compound & case & functional & remark & initial-state Bader charge of W (no core hole) [e] & final-state partial charge on W from Bader analysis, including the charge of the core hole [e] & full span of initial-state W 4f7/2 XPS shifts within the set of like atoms (highest − lowest) [eV] \\
\hline
clean W(110) & surface W atom (bonded to 10 W, and to Cl of the adsorbate; level with the adsorbate-free surface's top heavy atom; one of 7 alike) beside reacted SiCl4 (split into ClSi (on W) and 3 × Cl (on W)), adsorbed at an areal density of 0.88/nm² & r2SCAN on r2SCAN+rVV10 geometries & other products may be lower & 0.16 & -0.42 & 0.10 \\